Calculations on TiSiO4 (space group I-4m2, #119) with r2SCAN meta-GGA (remark: doubtful) yield a hole conductivity effective mass (directional harmonic mean) of 1.643 m_0.
Calculations on Be2PN3 (space group Cmc21) with optB86b-vdW yield a hole conductivity effective mass (directional harmonic mean) of 0.989 m_0.
With mBJ, we obtain for ZnHgSn2O6 (space group R3) a hole conductivity effective mass (directional harmonic mean) of 1.885 m_0.
Calculations on RbMgAs (space group P4/nmm) with r2SCAN meta-GGA yield a hole conductivity effective mass (directional harmonic mean) of 0.655 m_0.